Calculated properties

| Formula | Symmetry | Method | Result |
|---|---|---|---|
| monoclinic ordered Ba₀.₅Ca₀.₅B₂O₄ | C2 | hybrid DFT (HSE06) | calculated VBM–CBM gap 6.5 eV |
| SrLu2Se4 | Pnma | r2SCAN+rVV10 | magnetic moment 0.0 μB per atom |
| tetragonal PbAgOBr | P4/nmm | r2SCAN+rVV10 | ΔEf -0.9 eV per atom |
| NiMnOF2 | P-1 | r2SCAN+U | largest atomic magnetic moment 4.06 μB; magnetization 0.60 T; energy gain of the FM state over the most stable alternative spin configuration -53 meV per magnetic atom |
| AgZnF3 | Pm-3m | AFQMC on cohesion (with the RPA's size correction) | cohesive energy from auxiliary-field quantum Monte Carlo 3.36 eV per atom; fraction of the cohesive energy due to electron correlation 30 % |
| monoclinic Hg₂As₃Br | C2/c | r2SCAN+D3 | ΔEf -0.2 eV per atom |
| tetragonal YPS | P4/nmm | DFT (r2SCAN) | mean atomic volume 19 Å^3/atom |
| hexagonal PtPaSi | P6₃/mmc | DFT (r2SCAN) | magnetic moment 0.1 μB per atom |